With MACE-MPA-0 (machine-learned potential), we obtain for a neutral oxygen-site vacancy (V_O) in palladinite (palladium(II) oxide) (32-atom supercell, Pd-rich conditions) a defect formation enthalpy ΔHf of 1.7 eV.
Calculations on a neutral Se vacancy (site 2 of 4) in In2SeS in P1 (32-atom cell, from the pure elements) with SevenNet-l3i5 (machine-learned potential) (remark: doubtful: it includes the strain energy of another functional's geometry) yield a defect formation enthalpy ΔHf of 1.6 eV.
With PET-OMat-S (machine-learned potential), we obtain for a neutral zirconium-site vacancy (V_Zr) in rhombohedral C1 Hf2 N3 Zr2 in R-3m (pure-element reservoirs, 32-atom supercell) a defect formation enthalpy ΔHf of 2.9 eV.
With DFT (PBE), we obtain for a neutral oxygen-site vacancy (V_O) (next to 6 Mg) in cubic Mg3 O4 Zn1 in Pm-3m (pure-element reservoirs, 32-atom supercell) a defect formation enthalpy ΔHf of 6.6 eV.
With PET-MAD-S 1.6 (machine-learned potential), we obtain for a neutral tungsten-on-selenium antisite (W_Se) (site 2 of 3) in trigonal Nb1 S1 Se3 W1 in P3m1 (pure-element reservoirs, 24-atom supercell) (remark: doubtful: it includes the strain energy of another functional's geometry) a defect formation enthalpy ΔHf of 4.8 eV.
Calculations on a neutral cadmium-site vacancy (V_Cd) (3-fold site) in trigonal Ba1 C1 Cd2 Se1 in P3m1 (-1% biaxial strain in the (0001) plane of the ordered structure, 30-atom supercell, referenced to the pure elements) with MACE-MPA-0 (machine-learned potential) yield a defect formation enthalpy ΔHf of 0.3 eV.
With PET-MAD-S 1.6 (machine-learned potential), we obtain for a neutral Si-on-Ge antisite (next to 2 Ge and 2 Si) in Ge3Si in Imm2 (32-atom cell, Ge-rich) a defect formation enthalpy ΔHf of -0.1 eV.
With DFT (PBEsol), we obtain for a neutral nickel-site vacancy (V_Ni) in tetragonal Co1 Hf1 Ni1 Si2 in I-4m2 (pure-element reservoirs, 25-atom supercell) a defect formation enthalpy ΔHf of 1.1 eV.
Calculations on a neutral silicon-site vacancy (V_Si) (next to 1 C) in monoclinic C1 Ge3 Si2 in Cm (pure-element reservoirs, 36-atom supercell) with DFT (PBEsol) yield a defect formation enthalpy ΔHf of 2.2 eV.
Calculations on a neutral N vacancy (site 1 of 4) in InGa3N4 in P3m1 (32-atom cell, from the pure elements) with SevenNet-0 (machine-learned potential) yield a defect formation enthalpy ΔHf of 3.6 eV.
With DFT (PBEsol), we obtain for a neutral bismuth-site vacancy (V_Bi) in tetragonal bismuth oxyselenide (Bi2O2Se) in I4/mmm (pure-element reservoirs, 25-atom supercell) a defect formation enthalpy ΔHf of 4.5 eV.
With DFT (PBEsol), we obtain for a neutral Ge-on-Zn antisite (site 2 of 2) in Zn2GeSiN4 in Pc (32-atom cell, from the pure elements) a defect formation enthalpy ΔHf of 2.9 eV.